Task: estimate the DFT (r2SCAN) result for Tb2Au3Tl11 [P4/mmm].
Answer: density ρ 12.00 g/cm3, energy relative to competing phases 50 meV atom⁻¹ and DOS(EF) 0.52 per eV per atom

Task: estimate the r²SCAN+rVV10 result for Sc2ZrAs2Se2 [C2/m, monoclinic].
Answer: density ρ 4.96 g/cm3, energy relative to competing phases 131 meV atom⁻¹, cohesive energy Ec 5.22 eV/atom and DOS(EF) 0.05 per eV per atom

Task: estimate the DFT (PBE) result for Cs2BaEuI6 [P31c, trigonal].
Answer: formation energy -1.67 eV/atom

Task: estimate the r²SCAN+U result for Li2VO2F [C2/m, monoclinic].
Answer: density ρ 3.67 g/cm3 and energy relative to competing phases 51 meV atom⁻¹

Q: What does DFT (PBE) give for Sr2MgSb2 [Cmc21, orthorhombic] (spin-restricted)?
A: The density ρ is 4.25 g/cm3 and the cohesive energy Ec is 2.96 eV/atom.

Task: estimate the DFT (PBE) result for LiMnVO4 [Cmcm, orthorhombic].
Answer: magnetic moment 0.00 μ_B/atom

Task: estimate the r²SCAN+rVV10 result for pyrophyllite dehydroxylate (Al2Si4O11).
Answer: shear modulus 38 GPa and E 93 GPa

Task: estimate the DFT (r2SCAN) result for HgCdO2 [Cm].
Answer: formation energy -0.83 eV/atom